Computed values

At the DFT (r2SCAN) level, Pt5Ag3 (space group Amm2) shows a unscreened plasma energy of free electrons of 4.85 eV, a least unscreened plasma energy over polarisations of 4.02 eV, a lowest plasmon of 23.85 eV, a plasmonic quality −ε1/ε2 at 633 nm of 0.67, a sunlight absorbed by an opaque piece of 28 % and a daylight through a 10 nm film of 23 %.
At the r²SCAN with spin–orbit coupling level, Ba3In2TeO9 (space group Immm) shows a valence spin splitting of 0.00 meV, a valence spin splitting coefficient α of 0.00 eV Å, a conduction spin splitting of 0.00 meV and a conduction spin splitting coefficient α of 0.00 eV Å.
At the DFT (r2SCAN) level, RbNpTaO6 (space group Imma) shows an energy above hull of 24 meV/atom, a cohesive energy of 6.29 eV/atom, a density of 6.49 g/cm³ and a formation energy with spin-orbit coupling of -2.976 eV/atom.
At the DFT (r2SCAN) level, the 99Ru nuclear gamma resonance (NGR) spectrum of LaRuSn (space group Pnma) shows an isomer shift against Ru metal (Ru) of -0.49 mm/s, a quadrupole coupling (Ru) of 1.21 mm/s, a field gradient Vzz (Ru) of 15.6 ×10²¹ V/m² and a field gradient's asymmetry (Ru) of 0.37.